DFT results

DFT (r2SCAN) predicts that Li7Sm2Os (P4/mmm) has a mean atomic volume of 23 Å3/atom.

r²SCAN+rVV10 predicts that Na2Ti5O8N2 (Cm) has a heat of formation of -2.8 eV/atom.

vdW-DF3-opt2 predicts that InSe (P21/c) has a density ρ of 6.08 g/cm³ and an energy relative to competing phases of 71 meV/atom. In experiments on InSe (phase not stated), the density is 5.55 g/cm³.

DFT (r2SCAN) predicts that LiGe (P2/m) has a density ρ of 4.25 g/cm³, an energy relative to competing phases of 51 meV/atom, an E_coh per atom of 2.98 eV/atom and a DOS at E_F of 0.23 per eV per atom. In the lab, LiGe (I41/a) shows a density of 3.75 g/cm³.